{"formula": "cubic antiperovskite Sr3NBi", "xc": "r2SCAN meta-GGA", "largest normal-mode wavenumber at the simulation cell's Brillouin-zone center [1/cm]": 383.0}
{"formula": "ordered W0.5Mo0.5S2", "sg": "#187", "case": "neutral W on the Mo site, 24-atom cell", "xc": "PBE+D3(BJ)", "average nearest-neighbor outward relaxation at the defect site [Å]": 0.001, "largest host-atom relaxation distance [Å]": 0.005}